| Formula | Space group | Case | Functional | Minimum Ca–N interatomic distance in charge state +1 [Å] | Distance of the Ca atom from the lattice site, charge +1 [Å] | Minimum Ca–N interatomic distance in charge state 0 [Å] | Distance of the Ca atom from the lattice site, charge 0 [Å] | Minimum Ca–N interatomic distance in charge state -1 [Å] | Distance of the Ca atom from the lattice site, charge -1 [Å] |
|---|---|---|---|---|---|---|---|---|---|
| Al7BN8 | Cm | Ca on B's site, an ordered alloy | HSE06 | 2.21 | 0.17 | 2.22 | 0.14 | 2.24 | 0.18 |